{"compound": "In2Au6Mn", "space_group": "#136", "method": "r2SCAN", "energy of formation [eV per atom]": -0.17}
{"compound": "SnBaOS", "space_group": "#57", "method": "r2SCAN+rVV10", "energy of formation [eV per atom]": -1.92}
{"compound": "Cs3Tl3SrBr8", "space_group": "R-3m", "method": "r2SCAN+rVV10", "energy of formation [eV per atom]": -1.64}
{"compound": "SnLa2I2", "space_group": "#164", "method": "r2SCAN+rVV10", "energy of formation [eV per atom]": -1.42}
{"compound": "Al5CrY", "space_group": "#123", "method": "r2SCAN", "energy of formation [eV per atom]": -0.25}
{"compound": "Ra4LaIr3O12", "space_group": "C2/m", "method": "r2SCAN", "energy of formation [eV per atom]": -2.15}
{"compound": "Sr2ScNbO6", "space_group": "P21/c", "method": "r2SCAN", "energy of formation [eV per atom]": -3.42}
{"compound": "FeNi6Pt5", "space_group": "Immm", "method": "r2SCAN", "energy of formation [eV per atom]": -0.15}
{"compound": "Fr2HF", "space_group": "#141", "method": "r2SCAN+rVV10", "energy of formation [eV per atom]": -1.52}
{"compound": "TcTa", "space_group": "#221", "method": "r2SCAN", "energy of formation [eV per atom]": -0.58}
{"compound": "C8H8N2O", "space_group": "#2", "method": "r2SCAN+rVV10", "energy of formation [eV per atom]": -0.15}
{"compound": "NiSr8", "space_group": "#225", "method": "r2SCAN", "energy of formation [eV per atom]": 0.00}